Computed values

1. Zr3Au on a HfO2 substrate: r²SCAN (remark: a learned potential made the glass; this method failed a lab check: effective work function on HfO₂) metal gate effective work function 3.491 eV
2. largely disordered PbTi on a HfO2 substrate, with 2 O/nm² at the interface: r²SCAN (remark: a learned potential made the glass; this method failed its lab check) metal gate effective work function 3.734 eV
3. crystalline Ta3MoN4 on a HfSiO4 substrate, with 7 O/nm² at the interface: r²SCAN (remark: a learned potential made the glass; this method failed its lab check) metal gate effective work function 5.616 eV
4. crystalline IrRu on amorphous Al2O3 with 4.5 O/nm² between them: r²SCAN (remark: a learned potential made the glass; this method failed its lab check) metal gate effective work function 5.905 eV